1. a free-standing (001) film of 6 cation layers cut from monoclinic (P21/c) Hf0.5Zr0.5O2, Hf and Zr in alternate planes, 2×1 cell, bare, doped with 2 N for O and 1 O vacancy per 53 Å² cell, dopants in the second cation layer at the face with the lower vacuum level before doping: r²SCAN+rVV10 (remark: not checked against measurements) average number of cations coordinated to N 4, average nearest-neighbor bond length of N 2.160 Å, average Bader charge on the nitrogen atoms -1.69 e, shortest N–V_O distance 4.01 Å, shortest N–N distance 5.54 Å, shortest distance from O vacancy to N 2.24 Å
2. free-standing TiO<sub>2</sub> in the rutile structure (P42/mnm, (110) slab, thickness = 6 cation layers), 2×1 cell, bare, doped with 1 N for O and 1 F for O per 38 Å² cell, dopants in the outermost cation layer: r²SCAN+rVV10 (remark: not checked against measurements) average number of cations coordinated to N 3, average nearest-neighbor bond length of N 1.910 Å, average Bader charge on the nitrogen atoms -1.34 e, average number of cations coordinated to F 2, average nearest-neighbor bond length of F 1.980 Å, average Bader charge on the fluorine atoms -0.71 e
3. a free-standing (111) film of 6 cation layers cut from polar orthorhombic (Pca21) ZrO2, polar axis c, with 1 × (OH⁻ added on the positive face and H⁺ added on the negative face), doped with 2 N for O and 1 O vacancy per 46 Å² cell, dopants in the outermost cation layer at the polarization's positive face: r²SCAN+rVV10 (remark: not checked against measurements; includes a lasting rearrangement of the host) average number of cations coordinated to N 4, average nearest-neighbor bond length of N 2.130 Å, average Bader charge on the nitrogen atoms -1.66 e, mean number of cations bound to NH 3, mean bond length of NH 2.31 Å, mean Bader charge of NH -1.26 e